DFT results

PBE+D3 run on GeSi2N4 (P2_1/m), (010) surface, 4.4 Å film finished: ionisation energy = 5.91 eV
vdW-DF run on ReMoTa2S8 (Cm), ultrathin sheet, 1 layer finished: WF = 5.65 eV
LAK run on Al4AsPSb2 (Pm), Sn substituting for Sb (site 2 of 2), 1 in 8 (remark: doubtful: the moment doesn't fit the electron count, so bands are partly filled on this k-mesh) finished: calculated largest gap near EF = 0.687 eV, calculated HOMO-LUMO gap = 0.000 eV
DFT (PBEsol) run on pyrite-type PdSe2, Co-for-Pd substitution, 1 in 8 finished: substitutional energy = -0.19 eV
GFN1-xTB (tight binding) run on MoZr2WSe8 (Pmm2) (remark: doubtful: it relaxed to a cell whose proportions differ from the given one's by over 8%) finished: DOS within ~0.4 eV of EF = 0.607 states/eV per atom, highest zone-center phonon frequency of the computed cell = 258.4 cm-1, ΔH_mix relative to WMo3Se8 (Pmm2) and WZr3Se8 (Pmm2) = 17.05 meV per atom
MACE-MPA-0 (machine-learned potential) run on WNbS4 (P-6m2), Sc-for-Nb substitution, 1 in 4 (remark: doubtful: it includes the strain energy of another functional's geometry) finished: substitutional energy = -0.03 eV
DFT (PBEsol) run on CuCo2 (P-3m1), (10-10) surface, 8.5 Å film finished: mean NN distance = 2.386 Å, extent of the slab's atomic coordinates along the surface normal = 7.512 Å, minimum interatomic distance = 2.329 Å
WC run on SnSi2CGe2 (I-4m2), (100) surface, 3.7 Å film (remark: doubtful) finished: DOS within ~0.2 eV of EF = 0.089 states/eV per atom